First-principles data

GFN1-xTB (tight binding) gives Ag3CuI4 [P-43m, #215] a harmonic mean of the directional hole effective masses of 0.709 m_e, a shear modulus (VRH average) of 10.81 GPa, a Young's modulus (Voigt–Reuss–Hill average) of 30.03 GPa, a maximum zone-centre phonon frequency ω_max of the modelled cell of 172.4 cm^-1, a formation energy referenced to the F-43m phases of CuI and AgI of -8.190 meV atom⁻¹ and a VRH Poisson's ratio of 0.389.